Simulation summary

Calculations on a Zn atom (bonded to 4 O; 3.78 Å from the defect) at interstitial H (charge -1; as H on metal; nearest metals Ga at 1.6 Å, Ga at 1.8 Å, Ga at 2.8 Å, In at 3.0 Å and Ga at 3.2 Å) in In-Ga-Zn oxide (amorphous, 1:2:1 metal atomic ratio) with r2SCAN meta-GGA (remark: not checked against measurements; a learned potential made the glass; usually not the lowest form at this charge; without the cell's charged background, about 0.2 eV higher per unit of positive charge; with the core hole its sign may differ) yield an initial-state Zn 1s core-level shift (CLS) from the mean Zn binding energy in the defect-free film of 0.03 eV and a defect-induced initial-state shift in the Zn 1s binding energy of the same atom of 0.01 eV.

Calculations on a Zn atom (bonded to 5 O; 3.75 Å from the defect) at interstitial H (charge -1; as H on metal; nearest metals Zn at 1.6 Å, Zn at 1.7 Å, Zn at 2.0 Å, Zn at 2.6 Å and Zn at 3.4 Å) in amorphous oxide of In and Zn in the atomic ratio 1:3 with HSE06 on r2SCAN geometries (remark: such values missed their lab check; a learned potential made the glass; usually not the lowest form at this charge; the sign means little, as η is near 1) yield a ⁶⁷Zn quadrupole coupling C_Q (eQV_zz/h) of -17.4 MHz.

With TASK, we obtain for the Ga vacancy-H complex in the near-interface region of coherent Al0.25Ga0.75N on (0001) GaN (4.2 Å into the Al0.25Ga0.75N from interface 1, the Ga face, (0001), of GaN against Al0.25Ga0.75N) (remark: one site in one model; shallow levels aren't counted; a broken-symmetry spin state) a stable defect charge at EF − EV = 0, with EV that of GaN of 1 e and a thermodynamically stable charge state at EF = E_CBM in GaN of -2 e.

With r2SCAN meta-GGA, we obtain for Si (silicon) [P63/mmc, no. 194] (hexagonal-diamond structure, in shear on (0001) along [2-1-10], other stresses relaxed) (remark: this method missed its lab check) an ideal shear strength τ_max (first peak of true stress vs. strain) of 10.0 GPa and an ideal-strength-to-shear-modulus ratio of 0.185.